First-principles data

Calculations on C8H7ClO2Ru (P-1) with r²SCAN+D3(BJ) (remark: doubtful: the cell isn't fully relaxed) yield a hole mass (harmonic mean over directions) of 7.737 m_e.
With PET-MAD-S 1.6 (machine-learned potential), we obtain for AgCuB2Se4 (I-4) (+1.5% biaxial strain parallel to (001), zero out-of-plane strain) an energy relative to the unstrained cell of 4.519 meV/atom and a mean in-plane stress, positive in tension of 2.573 GPa.